At the PBEsol level, the (110) tetragonal Ti₂Nb₂CN₃ surface (P4/mmm, tetragonal) (6.5 Å film) shows a surface energy per unit area of 1.56 J/m². According to PET-OMAD-S (machine-learned potential), Ag at the Au position (5-fold site) in orthorhombic Ba₂Au₃CuAs₄ (C222, orthorhombic) (1 in 9) has an energy of substitution of 0.34 eV.